| Formula | Space group | Method | Hole effective mass (harmonic mean over directions) [m₀] |
|---|---|---|---|
| BaSiS3 | #12 | GLLB-SC | 1.699 |